Compound & Case & Theory & Remark & Result \\
\hline
clean GaAs(110) & reaction SiH3(NiPr2) → SiH3* + NiPr2* (dissociative adsorption), 1.35 nm² surface cell & transition-state theory on r²SCAN+rVV10 & this method missed its lab check on barriers; a higher saddle may lie on the way & log10 of the rate constant in s⁻¹ from the adsorbed state at 100 °C -5.5; log10 of the rate constant in s⁻¹ from the adsorbed state at 200 °C -1.7; log10 of the rate constant in s⁻¹ from the adsorbed state at 300 °C 0.8; log10 of the rate constant in s⁻¹ from the adsorbed state at 400 °C 2.6 \\
low-cristobalite SiO2(101) carrying 4.9 single (Q³) SiOH groups per 100 Å² & reaction O-GeH3* + H2O → O-GeH2(OH)* + H2 (co-reactant's ligand exchange; following O-H* + Ge2H6 → O-GeH3* + GeH4; the grafted Ge is bonded to one O of the surface; GeH3 = germyl), 1.63 nm² supercell & transition-state theory on HSE06-D3(BJ)//r²SCAN+rVV10 & r2SCAN+rVV10 missed its lab check on barriers & log10 of the rate constant (s⁻¹) for reaction from the adsorbed state at 300 °C -5.0; log10 of the rate constant (s⁻¹) for reaction from the adsorbed state at 400 °C -2.8 \\